Relaxed structures from a DFT study of N on As's site at the Ga core of the 90° Shockley partial in GaAs (F-43m)

They can include metastable forms and reference structures, such as a clean host or a free molecule. Learned potentials proposed many of the starting structures, and made any amorphous part.

The defect in the dipole's cell (As287Ga288N), relaxed in r2SCAN:
576
Lattice="19.6274 -19.6999 0.0151 21.968 19.6999 -0.0305 0 0 16.0337" pbc="T T T"
As 15.688 -13.529 0.009
Ga 18.013 -12.709 0.008
As 10.982 -10.243 0.021
As 17.976 -10.25 0.007
Ga 20.297 -9.438 0.004
As 20.329 -6.979 0.007
As 27.202 -6.995 -0.001
Ga 22.647 -6.16 0.004
Ga 29.505 -6.206 0.018
Ga 8.591 -6.086 0.008
Ga 15.707 -6.138 0
As 22.766 -3.698 0.003
As 29.562 -3.746 0.013
Ga 3.813 -2.855 0.008
Ga 18.191 -2.87 0.001
Ga 25.084 -2.864 -0.005
As 18.526 -0.425 0
Ga 1.113 0.417 0.011
Ga 7.893 0.417 0.023
As 35.453 2.831 0.004
As 21.133 2.868 -0.002
Ga 16.611 3.746 -0.007
Ga 23.465 3.708 -0.005
Ga 37.768 3.713 -0.013
As 30.603 6.112 0.031
As 16.702 6.182 0.004
As 23.579 6.164 -0.002
Ga 18.997 6.987 -0.002
Ga 25.909 6.982 0.002
Ga 32.941 6.966 0
As 12.132 9.412 -0.012
As 19.02 9.435 0.002
As 25.947 9.444 -0.002
Ga 14.428 10.204 0.027
Ga 21.317 10.265 -0.007
Ga 28.272 10.273 0.008
As 21.28 12.721 -0.011
As 28.247 12.739 -0.009
Ga 16.686 13.464 -0.009
Ga 23.584 13.549 -0.015
As 23.476 16.004 -0.026
Ga 18.848 16.8 -0.021
As 3.453 -0.407 0.064
Ga 30.588 3.625 0.087
As 14.403 12.643 0.069
Ga 31.872 -3.017 0.216
Ga 13.875 0.613 0.262
As 32.428 -0.625 0.725
Ga 11.623 0.608 1.275
As 34.722 -0.613 1.742
As 12.234 -3.554 1.84
Ga 12.177 -6.037 1.937
As 28.789 -0.474 1.95
Ga 24.321 0.426 1.935
As 10.957 2.926 1.899
Ga 6.505 3.744 1.909
Ga 8.711 7.013 1.944
As 17.014 -16.811 2.002
Ga 19.33 -15.986 1.997
As 19.189 -13.535 2.005
As 26.06 -13.519 1.979
Ga 14.481 -12.74 2.016
Ga 21.497 -12.724 2.001
As 14.472 -10.258 2.009
As 21.452 -10.269 2.002
As 28.309 -10.257 1.989
Ga 23.761 -9.466 1.992
Ga 30.617 -9.508 2.003
Ga 9.815 -9.372 2.026
Ga 16.809 -9.433 2.015
As 30.607 -7.081 2.01
As 16.844 -6.964 2.02
As 23.779 -7.006 1.999
As 9.824 -6.878 2.009
Ga 19.183 -6.155 2.013
Ga 26.077 -6.18 2.001
As 5.026 -3.66 2.022
As 19.307 -3.694 2.018
As 26.167 -3.721 1.999
Ga 35.106 -3.033 2.008
Ga 21.645 -2.866 2.005
Ga 28.47 -2.933 2.013
Ga 14.679 -2.804 1.976
As 21.967 -0.414 1.988
Ga 17.491 0.411 2.031
Ga 39.278 0.434 1.967
As 4.253 2.869 1.988
As 17.696 2.869 2
As 24.629 2.874 1.99
Ga 34.166 3.581 2.011
Ga 20.003 3.696 2.002
Ga 27.004 3.674 1.999
Ga 13.198 3.816 1.969
As 27.086 6.144 2.001
As 34.107 6.083 1.996
As 13.266 6.235 2.002
As 20.122 6.152 2.003
Ga 15.569 6.982 2.01
Ga 22.43 6.988 2.003
Ga 29.435 6.953 2.04
As 15.58 9.418 2.026
As 22.469 9.447 2.001
As 29.462 9.442 2.013
Ga 17.869 10.239 2.008
Ga 24.784 10.277 2
As 17.832 12.688 2.007
As 24.76 12.738 1.994
Ga 20.116 13.526 1.995
Ga 27.078 13.58 1.999
As 20.006 15.98 1.982
Ga 22.287 16.821 1.976
As 21.962 19.278 1.977
Ga 32.891 -6.303 2.116
Ga 7.347 -2.777 2.053
As 15.2 -0.394 2.056
Ga 4.652 0.423 2.055
As 31.713 2.776 2.14
As 32.855 -3.871 2.241
As 7.034 -0.324 2.178
Ga 31.033 0.401 2.454
As 11.741 -0.358 3.614
Ga 11.186 -2.745 3.906
As 38.08 -0.424 3.912
Ga 27.643 0.407 3.904
Ga 35.697 0.42 3.879
Ga 9.849 3.8 3.929
As 9.847 6.231 3.941
As 20.461 -16.824 4.016
Ga 22.753 -15.995 4.02
As 15.692 -13.54 4.014
As 22.631 -13.548 4.013
Ga 18.019 -12.722 4.013
Ga 24.924 -12.739 4.006
As 17.984 -10.263 4.012
As 24.877 -10.292 4.008
As 10.98 -10.247 4.025
Ga 27.167 -9.482 4
Ga 13.307 -9.379 4.002
Ga 20.306 -9.45 4.01
As 20.335 -6.991 4.01
As 27.16 -7.048 4.007
As 13.322 -6.89 3.978
Ga 29.468 -6.335 4.013
Ga 22.653 -6.178 4.007
Ga 15.681 -6.105 4.019
Ga 8.671 -5.988 4.025
As 29.46 -3.919 4.002
As 36.238 -3.766 4.031
As 22.765 -3.716 4.004
As 15.775 -3.638 4.028
As 8.695 -3.482 4.027
Ga 3.786 -2.872 4.016
Ga 25.075 -2.879 3.999
Ga 18.158 -2.848 4.018
As 3.446 -0.418 4.01
As 25.343 -0.423 3.975
Ga 1.131 0.421 3.99
Ga 14.038 0.395 4.042
Ga 20.863 0.418 4.025
As 28.147 2.832 4.026
As 14.27 2.869 3.96
As 21.136 2.871 4.007
As 35.439 2.865 3.995
As 7.566 3.003 3.99
Ga 16.566 3.681 4.004
Ga 23.472 3.703 3.998
Ga 37.788 3.703 3.977
As 16.675 6.136 4.013
As 23.59 6.166 4.002
Ga 12.136 7.015 4.004
Ga 18.974 6.959 4.007
Ga 25.921 6.992 4.002
Ga 32.942 6.957 4.008
As 12.129 9.443 4.01
As 19.009 9.412 4.008
As 25.967 9.462 4.001
Ga 14.438 10.193 4.039
Ga 21.305 10.251 4.005
Ga 28.298 10.31 4.009
As 21.271 12.707 3.999
As 28.304 12.794 3.998
Ga 16.689 13.482 4.019
Ga 23.571 13.537 3.995
As 23.456 15.991 3.985
Ga 18.853 16.822 3.979
As 18.512 -0.404 4.078
Ga 30.57 3.618 4.133
As 30.597 6.106 4.072
As 14.423 12.623 4.079
Ga 31.669 -3.043 4.244
Ga 8.067 0.616 4.273
As 31.152 -0.637 4.772
Ga 10.299 0.595 5.317
As 28.848 -0.622 5.764
As 34.776 -0.478 5.924
Ga 39.255 0.422 5.928
As 10.926 2.918 5.911
As 16.993 -16.82 6.023
Ga 19.318 -15.998 6.036
As 19.179 -13.544 6.026
As 26.057 -13.517 6.032
Ga 14.518 -12.697 6.016
Ga 21.49 -12.732 6.026
As 21.444 -10.277 6.022
As 28.312 -10.265 6.004
As 14.489 -10.228 6.003
Ga 23.753 -9.477 6.025
Ga 30.611 -9.487 6.031
Ga 9.815 -9.377 6.031
Ga 16.824 -9.423 6.012
As 30.604 -7.056 6.04
As 16.857 -6.962 6.007
As 23.766 -7.019 6.02
As 9.823 -6.884 6.031
Ga 19.192 -6.155 6.011
Ga 26.062 -6.208 6.013
Ga 12.174 -6.045 6.004
As 26.127 -3.76 6.012
As 5 -3.69 6.015
As 19.317 -3.698 6.008
As 12.225 -3.56 6
Ga 28.425 -3.028 5.988
Ga 21.654 -2.872 6.007
Ga 35.079 -2.943 6.017
Ga 7.307 -2.798 6.016
As 21.981 -0.422 6.019
Ga 24.299 0.437 5.999
As 4.249 2.875 6.021
As 17.667 2.865 6.024
As 24.613 2.884 6.009
Ga 13.213 3.711 5.975
Ga 19.991 3.684 6.011
Ga 26.971 3.702 6.002
Ga 34.244 3.697 6.034
As 20.114 6.144 6.012
As 13.251 6.16 5.992
As 27.075 6.164 6.014
As 34.16 6.161 6.008
Ga 8.718 6.996 5.968
Ga 15.548 6.956 6.019
Ga 22.426 6.976 6.006
Ga 29.42 6.981 6.049
As 15.572 9.398 6.039
As 22.465 9.435 6.007
As 29.455 9.459 6.022
Ga 17.866 10.219 6.013
Ga 24.78 10.261 6.005
As 17.839 12.666 6.011
As 24.75 12.721 5.998
Ga 20.116 13.531 6.002
Ga 27.065 13.556 5.996
As 20.008 15.989 5.988
Ga 22.291 16.83 5.99
As 21.979 19.29 5.963
Ga 32.899 -6.292 6.093
Ga 14.635 -2.777 6.056
As 6.748 -0.389 6.083
Ga 4.469 0.414 6.051
Ga 17.306 0.419 6.074
Ga 6.512 3.747 6.073
As 32.867 -3.857 6.173
As 14.91 -0.326 6.2
As 31.914 2.831 6.15
Ga 32.55 0.446 6.459
As 10.183 -0.393 7.625
Ga 10.814 -2.77 7.909
As 25.503 -0.42 7.939
Ga 27.896 0.421 7.899
Ga 35.929 0.393 7.88
Ga 9.861 3.757 7.935
As 15.688 -13.528 8.025
As 22.643 -13.547 8.037
Ga 18.013 -12.709 8.028
As 24.898 -10.286 8.037
As 10.982 -10.243 8.036
As 17.976 -10.249 8.023
Ga 13.318 -9.408 8.013
Ga 20.297 -9.438 8.023
Ga 27.184 -9.443 8.006
As 20.329 -6.979 8.022
As 27.202 -6.995 8.017
As 13.355 -6.935 7.989
Ga 22.647 -6.16 8.018
Ga 29.505 -6.206 8.037
Ga 8.589 -6.091 8.04
Ga 15.705 -6.136 8.015
As 36.226 -3.796 8.004
As 15.829 -3.68 8.011
As 22.766 -3.698 8.017
As 29.562 -3.746 8.031
As 8.495 -3.628 8.05
Ga 3.814 -2.855 8.034
Ga 18.189 -2.869 8.017
Ga 25.083 -2.864 8.01
As 18.518 -0.423 8.021
As 38.224 -0.436 7.961
Ga 1.109 0.418 8.04
Ga 20.842 0.417 8.003
As 35.453 2.831 8.018
As 21.131 2.867 8.015
As 28.184 2.861 7.983
As 14.305 3.007 8.036
Ga 16.599 3.748 8.031
Ga 23.463 3.708 8.012
Ga 37.768 3.714 8.002
As 30.603 6.113 8.046
As 9.836 6.196 7.969
As 16.698 6.182 8.027
As 23.578 6.164 8.015
Ga 12.129 6.973 7.993
Ga 18.994 6.987 8.018
Ga 25.908 6.981 8.019
Ga 32.942 6.967 8.014
As 12.131 9.405 8.005
As 19.018 9.434 8.022
As 25.946 9.443 8.015
Ga 14.426 10.2 8.043
Ga 21.316 10.265 8.012
Ga 28.272 10.271 8.027
As 21.28 12.72 8.008
As 28.246 12.737 8.01
Ga 16.685 13.462 8.008
Ga 23.583 13.548 8.004
As 23.476 16.003 7.995
Ga 18.847 16.799 7.995
As 20.496 -16.819 8.051
Ga 22.811 -15.996 8.073
Ga 24.942 -12.748 8.057
As 3.445 -0.407 8.093
Ga 7.899 0.413 8.066
As 7.624 2.882 8.114
Ga 30.588 3.626 8.101
As 14.402 12.64 8.086
Ga 31.872 -3.017 8.233
Ga 13.856 0.621 8.292
As 32.428 -0.625 8.74
Ga 11.604 0.617 9.315
As 34.722 -0.615 9.757
As 12.239 -3.557 9.869
As 16.992 -16.815 10.025
Ga 19.3 -15.985 10.029
As 19.18 -13.533 10.029
Ga 14.478 -12.74 10.03
Ga 21.488 -12.719 10.034
As 14.47 -10.258 10.024
As 21.446 -10.264 10.024
As 28.306 -10.256 10.006
Ga 30.615 -9.515 10.02
Ga 9.818 -9.379 10.045
Ga 16.807 -9.432 10.029
Ga 23.75 -9.444 10.021
As 30.606 -7.086 10.027
As 16.844 -6.964 10.033
As 23.774 -6.99 10.021
As 9.829 -6.886 10.031
Ga 19.182 -6.154 10.027
Ga 26.075 -6.176 10.018
Ga 12.18 -6.04 9.96
As 19.307 -3.694 10.032
As 26.167 -3.718 10.015
As 5.042 -3.635 10.047
Ga 35.104 -3.036 10.024
Ga 21.644 -2.863 10.018
Ga 28.47 -2.932 10.03
Ga 14.68 -2.807 9.995
As 28.79 -0.473 9.966
As 21.968 -0.413 10.001
Ga 24.322 0.427 9.95
Ga 39.268 0.43 9.985
As 10.869 2.913 9.966
As 17.698 2.867 10.023
As 24.632 2.875 10.005
Ga 34.161 3.58 10.024
Ga 20.005 3.695 10.021
Ga 27.006 3.674 10.015
Ga 13.133 3.803 10.029
As 27.087 6.144 10.017
As 34.105 6.081 10.01
As 13.249 6.221 10.021
As 20.123 6.152 10.021
Ga 8.695 7.018 9.966
Ga 15.557 6.971 10.032
Ga 22.432 6.99 10.02
As 15.57 9.408 10.045
As 22.473 9.45 10.018
As 29.463 9.441 10.031
Ga 17.861 10.233 10.027
Ga 24.789 10.283 10.017
As 17.827 12.682 10.024
As 24.769 12.747 10.011
Ga 20.112 13.521 10.013
Ga 27.089 13.596 10.016
As 20.001 15.975 9.999
Ga 22.281 16.816 9.995
As 21.951 19.271 9.996
As 26.087 -13.604 10.061
Ga 32.889 -6.306 10.133
Ga 7.361 -2.722 10.115
As 15.179 -0.393 10.085
Ga 4.635 0.43 10.085
Ga 17.476 0.409 10.053
As 4.354 2.883 10.089
Ga 29.436 6.952 10.057
As 7.03 -0.239 10.241
As 31.711 2.777 10.154
As 32.854 -3.874 10.257
Ga 6.695 3.623 10.334
Ga 31.034 0.401 10.47
As 11.697 -0.346 11.65
Ga 11.188 -2.74 11.932
As 38.071 -0.431 11.928
Ga 27.644 0.408 11.921
Ga 35.69 0.418 11.896
As 20.442 -16.828 12.033
Ga 22.732 -16.006 12.039
As 22.636 -13.551 12.03
As 15.682 -13.54 12.03
Ga 18.007 -12.718 12.03
Ga 24.932 -12.724 12.019
As 10.983 -10.253 12.042
As 17.977 -10.259 12.029
As 24.871 -10.281 12.024
Ga 27.161 -9.477 12.014
Ga 13.308 -9.383 12.02
Ga 20.297 -9.443 12.027
As 20.331 -6.985 12.027
As 27.159 -7.044 12.023
As 13.326 -6.894 11.998
Ga 29.468 -6.335 12.029
Ga 22.646 -6.162 12.024
Ga 15.685 -6.108 12.036
Ga 8.674 -5.995 12.042
As 29.46 -3.919 12.019
As 36.231 -3.775 12.048
As 22.763 -3.704 12.02
As 15.78 -3.642 12.044
As 8.711 -3.485 12.049
Ga 3.778 -2.872 12.034
Ga 18.162 -2.852 12.034
Ga 25.075 -2.876 12.016
As 3.428 -0.427 12.027
As 25.345 -0.421 11.991
Ga 1.118 0.416 12.007
Ga 20.865 0.417 12.039
As 28.147 2.832 12.042
As 14.262 2.866 11.983
As 21.145 2.87 12.021
As 35.422 2.862 12.012
N 7.628 3.053 12.028
Ga 9.544 3.713 11.961
Ga 16.562 3.679 12.021
Ga 23.479 3.704 12.013
Ga 37.765 3.702 11.993
As 16.673 6.133 12.03
As 9.787 6.168 11.952
As 23.593 6.167 12.018
Ga 12.094 6.961 12.019
Ga 18.974 6.957 12.023
Ga 25.924 6.994 12.019
Ga 32.943 6.953 12.024
As 12.104 9.402 12.027
As 19.008 9.41 12.024
As 25.97 9.465 12.017
Ga 21.305 10.25 12.022
Ga 28.3 10.312 12.026
As 21.27 12.705 12.016
As 28.307 12.798 12.015
Ga 16.678 13.471 12.035
Ga 23.571 13.534 12.012
As 23.452 15.986 12.001
Ga 18.846 16.815 11.996
As 18.515 -0.408 12.09
Ga 14.008 0.396 12.072
Ga 30.57 3.617 12.149
As 30.597 6.104 12.089
Ga 14.416 10.169 12.055
As 14.412 12.605 12.096
Ga 8.03 1.004 12.248
Ga 31.669 -3.043 12.261
As 31.153 -0.637 12.788
Ga 10.267 0.697 13.313
Ga 6.684 3.641 13.709
As 28.849 -0.621 13.78
As 34.775 -0.479 13.944
Ga 39.248 0.419 13.943
As 10.876 2.999 13.894
As 16.969 -16.824 14.033
Ga 19.285 -15.997 14.036
As 26.084 -13.593 13.982
As 19.17 -13.542 14.036
Ga 14.514 -12.698 14.035
Ga 21.481 -12.727 14.027
As 21.438 -10.271 14.033
As 28.308 -10.259 14.017
As 14.489 -10.231 14.022
Ga 23.741 -9.455 14.028
Ga 30.609 -9.49 14.045
Ga 9.818 -9.383 14.047
Ga 16.822 -9.423 14.031
As 16.858 -6.963 14.026
As 23.76 -7.003 14.032
As 9.828 -6.891 14.044
Ga 19.192 -6.154 14.03
Ga 26.061 -6.205 14.029
Ga 12.177 -6.048 14.022
As 26.127 -3.757 14.029
As 5.016 -3.664 14.025
As 19.318 -3.698 14.026
As 12.232 -3.561 14.016
Ga 28.425 -3.027 14.004
Ga 21.654 -2.869 14.027
Ga 35.077 -2.944 14.034
Ga 7.317 -2.733 13.993
As 21.984 -0.42 14.035
As 6.772 -0.3 14.019
Ga 24.301 0.438 14.015
As 4.342 2.878 13.961
As 17.682 2.862 14.029
As 24.615 2.884 14.026
Ga 13.19 3.74 13.969
Ga 20.002 3.684 14.023
Ga 26.973 3.703 14.02
As 20.119 6.145 14.027
As 13.251 6.177 14.01
As 27.076 6.165 14.031
As 34.158 6.159 14.028
Ga 8.704 7.006 13.969
Ga 15.551 6.962 14.033
Ga 22.431 6.979 14.022
As 22.47 9.439 14.023
As 29.457 9.458 14.038
Ga 17.865 10.22 14.028
Ga 24.786 10.269 14.021
As 17.837 12.666 14.027
As 24.759 12.731 14.014
Ga 20.114 13.529 14.017
Ga 27.076 13.575 14.013
As 20.003 15.987 14.005
Ga 22.286 16.826 14.004
As 21.971 19.284 13.979
As 30.603 -7.059 14.055
Ga 32.897 -6.294 14.109
Ga 14.642 -2.783 14.071
Ga 4.468 0.415 14.052
Ga 17.314 0.416 14.086
Ga 34.24 3.696 14.055
Ga 29.421 6.98 14.066
As 15.571 9.401 14.055
As 32.866 -3.859 14.19
As 14.918 -0.333 14.21
As 31.911 2.829 14.169
Ga 32.549 0.446 14.477
As 10.175 -0.367 15.604
Ga 10.811 -2.753 15.908
Ga 27.896 0.421 15.916
Ga 35.929 0.393 15.899
As 7.629 2.885 15.905
As 20.492 -16.821 16.017
Ga 22.806 -15.999 15.997
As 22.642 -13.549 16.025
Ga 24.941 -12.747 15.993
As 24.898 -10.286 16.012
Ga 13.318 -9.41 16.031
Ga 27.185 -9.444 16.021
As 13.356 -6.938 16.006
As 36.226 -3.794 16.021
As 15.832 -3.683 16.029
As 8.494 -3.623 16.027
As 25.503 -0.42 15.957
As 38.224 -0.435 15.982
Ga 20.848 0.417 16.019
As 28.184 2.861 16.002
As 14.321 3 16.008
Ga 9.864 3.778 15.957
As 9.836 6.213 15.974
Ga 12.132 6.982 16.014
